B3 zinc monoxide, biaxially strained by -1.2% in the (001) plane / HSE06@PBE / calculated minimum direct band gap 2.437 eV; vs observed: unstrained ZnO (zinc blende, F-43m): band gap 3.27 eV